compound, space group, case, functional, result
Pb4SnS5, C2/m, "(010) surface, 8.3 Å film", r²SCAN+rVV10, E_vac − E_VBM 4.57 eV
Hf₅Te₄, I4/m, "Mo_{Hf} center (12-fold site), site fraction 1/15", DFT-HSE06, substitution energy E_sub 0.42 eV
SnNa₂F₆, P3̄1m, "neutral Va_{F} center, pure-element reservoirs, 27-atom supercell", r²SCAN+D3(BJ), E_form 5.22 eV
GaCuOS, P2₁/c, "(001) slab, film 8.8 angstroms in thickness", DFT-r2SCAN, γ_surf 0.73 J m⁻²